crystal; symmetry; theory; energy of formation [eV per atom]
IrNi3Si4; R3; MACE-MPA-0 (machine-learned potential); -0.49
intermetallic NiCoAl2; P4/mmm; PBEsol; -0.63